Pb2NH [R-3m] by vdW-DF2 -> bulk modulus B0 41 GPa
LaScAs2 [P4/mmm] by GGA-PBEsol -> bulk modulus B0 76 GPa